First-principles data

Calculations on the (110) surface plane of Pt3Ag2 (I4/mmm) (5.9 Å film) with TASK yield a DOS within ~0.2 eV of EF of 0.947 states/eV per atom.